Computed values

When Ga$_{2}$ZnTeSe$_{3}$ [P1, no. 1] is calculated with r2SCAN+rVV10 and r2SCAN, the largest longitudinal e is 0.16 C/m², the largest longitudinal d is 2.0 pC/N, the largest shear d is 2.9 pC/N, the size of hydrostatic d is 0.5 pC/N, the largest longitudinal g is 22.2 mV m/N and the largest thickness coupling k2 is 0.3 %.
When chalcopyrite-ordered GaSb$_{0.5}$As$_{0.5}$ is calculated with r²SCAN, the band gap's slope at 300 K (by thermal expansion) is -0.18 meV/K, the band gap's zero point shift (by thermal expansion) is -32 meV and the band gap's shift at 300 K (by thermal expansion) is -64 meV.
We ran r2SCAN+SOC on p-type transport in In$_{4}$ZnP$_{4}$S [R3m, no. 160] (remark: The undoped crystal's own electrons and holes change the coefficient by 10 μV/K or more up to 10¹⁸ per cm³ at 900 K, and the second set's often at heavier doping and lower temperature too. Those values hang on the gap, and on giving electrons and holes the same relaxation time. r2SCAN usually makes a gap too narrow. HSE06 gives these bands a gap of 1.36 eV) and found that its Seebeck coefficient at 900 K (doping 1e+18 per cm³) is 606 μV/K, its Seebeck coefficient at 900 K (doping 1e+19 per cm³) is 426 μV/K, its Seebeck coefficient at 900 K (doping 1e+20 per cm³) is 232 μV/K and its Seebeck coefficient at 900 K (doping 1e+21 per cm³) is 85 μV/K.
We ran HSE on MnWO3F2 [No. 63] and found that its electronic permittivity is 3.32, its refractive index is 1.82, its birefringence is 0.186, its reflectance below the gap is 0.085 and its electronic polarisability is 9.69 Å³ per formula unit.